Computed values

the short-circuited WN/wz-Zn$_{0.67}$Mg$_{0.33}$O/WN heterostructure (W-terminated electrodes, all layers (0001)-oriented) (8 cation planes thick, ordered alloy with zigzag chains of the rarer cation, NiAs-type WN strained to fit the film, single domain, planes counted from the interface that the polarization points away from) was studied in r2SCAN+rVV10 (remark: not checked against measurements; an interface reacted), where its out-of-plane polar displacement of cations relative to anions in cation layer 1 equals 0.99 Å, its out-of-plane polar displacement of cations relative to anions in cation layer 2 equals 0.64 Å, its out-of-plane polar displacement of cations relative to anions in cation layer 3 equals 0.63 Å, its out-of-plane polar displacement of cations relative to anions in cation layer 4 equals 0.61 Å, its out-of-plane polar displacement of cations relative to anions in cation layer 5 equals 0.60 Å and its out-of-plane polar displacement of cations relative to anions in cation layer 6 equals 0.59 Å. a shorted metal/ferroelectric/metal capacitor with a tetragonal BaTiO$_{3}$ (001) film (space group P4mm) between a SrO-ended SrRuO$_{3}$(001) bottom contact and a Pd(001) top contact (17 cation planes thick, ending in TiO2, cubic perovskite SrRuO3 and fcc Pd strained to fit the film, abrupt single-domain model, polarized away from the top interface, reached by spontaneous reversal from the opposite polarity, planes counted from the interface that the polarization points away from) was studied in r2SCAN+rVV10 (remark: not checked against measurements), where its out-of-plane polar displacement of cations relative to anions in cation layer 1 equals 0.09 Å, its out-of-plane polar displacement of cations relative to anions in cation layer 2 equals 0.09 Å, its out-of-plane polar displacement of cations relative to anions in cation layer 3 equals 0.13 Å, its out-of-plane polar displacement of cations relative to anions in cation layer 4 equals 0.11 Å, its out-of-plane polar displacement of cations relative to anions in cation layer 5 equals 0.13 Å and its out-of-plane polar displacement of cations relative to anions in cation layer 6 equals 0.11 Å.